{"formula": "β-Si3N4", "sg": "P63/m", "case": "Bi_Si, net spin 0 μB at charge +1 and 1 μB at charge 0", "xc": "r²SCAN", "remark": "one charge is never the lowest (negative U); such values missed their lab check", "E_rel (q = +1, from the q = 0 geometry) [eV]": 0.77, "mean number of phonons emitted (Huang–Rhys factor) on relaxing in charge state +1 from the charge 0 geometry": 11, "effective mode energy in charge state +1, one-dimensional +1/0 configuration coordinate [meV]": 61, "E_rel (q = 0, from the q = +1 geometry) [eV]": 0.83, "mean number of phonons emitted (Huang–Rhys factor) on relaxing in charge state 0 from the charge +1 geometry": 12, "effective mode energy in charge state 0, one-dimensional +1/0 configuration coordinate [meV]": 60}
{"formula": "N_O defect in a-In-Zn-O (In/Zn = 2/1)", "case": "at an O site originally bonded to In at 2.05 Å, In at 2.10 Å, In at 2.20 Å, In at 2.34 Å", "xc": "r²SCAN", "remark": "a learned potential made the glass; not checked against measurements, and a related check on crystals missed; a single hole may be bound too weakly; one site in one model; in a larger cell the conduction band may take its electrons", "acceptor level (0/−) below Ec [eV]": -0.33, "acceptor level (0/−) above Ev [eV]": 1.16}
{"formula": "gas-phase dissociative electron attachment e⁻ + PhEt → C8H9⁻ (SMILES C[CH]c1ccccc1) + H", "case": "parent molecule: ethylbenzene", "xc": "ωB97M-V//ωB97X-D3(BJ)", "remark": "not checked against measurements", "thermodynamic threshold energy at 0 K [eV]": 2.95}
{"formula": "bond scission of adsorbed CHCN that gives CH* and CN* on the Si-terminated (111) surface of CoSi2", "xc": "harmonic transition-state theory on r2SCAN+rVV10//rev-vdW-DF2", "remark": "the same calculation in rev-vdW-DF2 missed its lab check on barriers", "log10 of the forward rate coefficient in s⁻¹ at 200 °C": -2.5, "log10 of the forward rate coefficient in s⁻¹ at 300 °C": 0.2, "log10 of the forward rate coefficient in s⁻¹ at 400 °C": 2.1, "lg(k_rev/s⁻¹) at 300 °C, site-normalised, unit coverages": 7.2}